Formula  Symmetry  Case  Method  Remark  Result
Zn2Hg5Se2Te5  #8  In substitutional on Hg (site 5 of 5), 1 out of 15  DFT-HSE06  -  theoretical highest occupied to lowest unoccupied eigenvalue gap 0.000 eV
BiSbTe  Pnma  neutral Sb vacancy, 24-atom cell  DFT (LDA)  -  theoretical highest occupied to lowest unoccupied eigenvalue gap 0.000 eV
Sr3Bi2Se6  R-3m  Sn substituting for Bi, 1 in 6  HISS  -  theoretical highest occupied to lowest unoccupied eigenvalue gap 0.591 eV; net μ_spin per cell 1 μ_B; highest spin magnetic moment among all atomic sites 0.214 μ_B
titanium tin platinum sulfide (TiSnPt2S8)  #156  neutral vacancy on the Pt sublattice (site 1 of 2), cell size N_atoms = 36  PBEsol0  doubtful: the moment doesn't fit the electron count, so bands are partly filled on this k-mesh  theoretical highest occupied to lowest unoccupied eigenvalue gap 0.000 eV; net μ_spin per cell 0.500 μ_B; highest spin magnetic moment among all atomic sites 0.106 μ_B
zirconium sulfide (ZrS3)  #11  Al substitutional on Zr, 1 out of 8  DSH  -  theoretical highest occupied to lowest unoccupied eigenvalue gap 0.961 eV; net μ_spin per cell 1 μ_B; highest spin magnetic moment among all atomic sites 0.161 μ_B
ordered InAs0.375Sb0.625  #8  S substitutional on As (site 2 of 3), 1 out of 9  DFT-HSE06  -  theoretical highest occupied to lowest unoccupied eigenvalue gap 0.000 eV
Ga3In4P2As5  #160  neutral vacancy on the As sublattice (site 4 of 5), cell size N_atoms = 42  DFT-HSE06  doubtful: the moment doesn't fit the electron count, so bands are partly filled on this k-mesh  theoretical highest occupied to lowest unoccupied eigenvalue gap 0.000 eV; net μ_spin per cell 0.500 μ_B; highest spin magnetic moment among all atomic sites 0.068 μ_B
indium gallium arsenide (InGa2As3)  #115  neutral Ga antisite on the As site (site 2 of 3), cell size N_atoms = 24  MS-B86bl  -  theoretical highest occupied to lowest unoccupied eigenvalue gap 0.000 eV
indium gallium aluminum arsenide (InGaAlAs3)  #156  Sn substitutional on As (next to 1 Al and 3 Ga), 1 out of 12  PBEsol+D3  -  theoretical highest occupied to lowest unoccupied eigenvalue gap 0.000 eV
CdPb2SSe2  #107  neutral native Pb interstitial, cell size N_atoms = 30  DFT-PBEsol  -  theoretical highest occupied to lowest unoccupied eigenvalue gap 0.000 eV
silver cadmium indium selenide (AgCd2InSe4)  #121  -  DFT (LDA)  -  theoretical highest occupied to lowest unoccupied eigenvalue gap 0.000 eV
ordered Ta0.25Nb0.75P  #1  Zr substitutional on Ta, 1 out of 4  DFT-HSE06  -  theoretical highest occupied to lowest unoccupied eigenvalue gap 0.000 eV
Bi5SbS4Te5  P3m1  -  BEEF-vdW  -  theoretical highest occupied to lowest unoccupied eigenvalue gap 0.165 eV
SnSeTe  -  In substitutional on Sn in a sheet, 1 out of 8  rev-vdW-DF2  -  theoretical highest occupied to lowest unoccupied eigenvalue gap 0.000 eV
r-BN  #160  Si substitutional on N, 1 out of 32  DD-RSH-CAM  -  theoretical highest occupied to lowest unoccupied eigenvalue gap 2.789 eV; net μ_spin per cell 1 μ_B; highest spin magnetic moment among all atomic sites 0.195 μ_B
AgSbTe2  Fd-3m  Cl substituting for Te, 6.25% Cl  DFT-HSE06  -  theoretical highest occupied to lowest unoccupied eigenvalue gap 0.000 eV
Pt4S2Se3Te3  -  Br substitutional on Te (site 1 of 3) in a sheet, 1 out of 6  SCAN+rVV10  -  theoretical highest occupied to lowest unoccupied eigenvalue gap 0.000 eV
rubidium silver mercury selenide (RbAgHgSe2)  #12  Ni substitutional on Ag, 1 out of 6  HSEsol  -  theoretical highest occupied to lowest unoccupied eigenvalue gap 0.826 eV; net μ_spin per cell 1 μ_B; highest spin magnetic moment among all atomic sites 0.923 μ_B
Zr-Ru-Zn compound Zr3RuZn2  #164  neutral interstitial B atom, cell size N_atoms = 36  vdW-DF3-opt2  -  theoretical highest occupied to lowest unoccupied eigenvalue gap 0.000 eV
Zn4CdSeTe4  #8  Sb substitutional on Cd, 1 out of 5  DFT-HSE06  -  theoretical highest occupied to lowest unoccupied eigenvalue gap 0.961 eV; net μ_spin per cell 1 μ_B; highest spin magnetic moment among all atomic sites 0.341 μ_B
Mo4S7Te  P3m1  Fe substituting for Mo (site 4 of 4), 1 in 12  r²SCAN+D3(BJ)  -  theoretical highest occupied to lowest unoccupied eigenvalue gap 0.000 eV
CuSiO3  #51  Te substitutional on Cu, 1 out of 8  DFT-HSE06  not the ground state  theoretical highest occupied to lowest unoccupied eigenvalue gap 0.260 eV; net μ_spin per cell 5 μ_B; highest spin magnetic moment among all atomic sites 0.767 μ_B
SnGeSeTe  #156  neutral native Ge interstitial, cell size N_atoms = 48  HISS  -  theoretical highest occupied to lowest unoccupied eigenvalue gap 0.000 eV
reidite (ZrSiO4)  I41/a  Sb substituting for Si, 1 in 8  ωB97X  -  theoretical highest occupied to lowest unoccupied eigenvalue gap 6.070 eV; net μ_spin per cell 1 μ_B; highest spin magnetic moment among all atomic sites 0.386 μ_B